Simulation summary

* silicon-I, Pt_Si–Ga_Si complex, charge 0, spin 1/2, about Cs symmetry, nucleus: Si with 3 Si at 2.34 to 2.36 Å and 1 Pt at 2.35 Å, 2.35 Å from the atom with the most spin: r2SCAN on HSE06 geometries (remark: the isotropic part lacks core polarization) isotropic ²⁹Si hyperfine parameter A_iso -80.4 MHz, anisotropic part b of the silicon-29 hyperfine interaction (where A∥ = a + 2b) -24.2 MHz
* 4H-silicon carbide, Si_C–Si_C complex, 4H polytype, charge +1, spin 1/2, on the hexagonal site of C and the hexagonal site of C, about Cs symmetry, nucleus: Si with 3 C at 1.86 to 1.87 Å and 1 Si at 2.22 Å, 2.22 Å from the atom with the most spin, mean of 2 alike: PBEsol on HSE06 geometries (remark: the isotropic part lacks core polarization) isotropic ²⁹Si hyperfine parameter A_iso -45.0 MHz, anisotropic part b of the silicon-29 hyperfine interaction (where A∥ = a + 2b) -14.3 MHz
* alpha-quartz silicon dioxide, Li_i–Al_Si complex, charge -1, spin 1/2, about C1 symmetry, nucleus: Si with 4 O at 1.63 to 1.70 Å and 1 Li at 2.62 Å, 2.65 Å from the atom with the most spin: PBEsol on HSE06 geometries (remark: this charge is never the stable one; the isotropic part lacks core polarization) isotropic ²⁹Si hyperfine parameter A_iso -118 MHz, anisotropic part b of the silicon-29 hyperfine interaction (where A∥ = a + 2b) -12.2 MHz
* beta-silicon nitride, Re_Si defect, charge 0, spin 1/2, about Cs symmetry, nucleus: Si with 4 N at 1.72 to 1.74 Å, 3.31 Å from the atom with the most spin, mean of 2 alike: DD-PBE0 on HSE06 geometries (remark: the isotropic part lacks core polarization) isotropic ²⁹Si hyperfine parameter A_iso -29.9 MHz, anisotropic part b of the silicon-29 hyperfine interaction (where A∥ = a + 2b) -1.92 MHz
* zinc-blende SiGe [F-43m], interstitial vanadium (V, which isn't a vacancy), an ordered alloy, charge 0, spin 1/2, about C3v symmetry, nucleus: Si with 4 Ge at 2.38 to 2.42 Å and 1 V at 2.53 Å, 2.53 Å from the atom with the most spin: PBEsol on HSE06 geometries (remark: the ground state is unsure; the isotropic part lacks core polarization) isotropic ²⁹Si hyperfine parameter A_iso 15.4 MHz, anisotropic part b of the silicon-29 hyperfine interaction (where A∥ = a + 2b) -0.45 MHz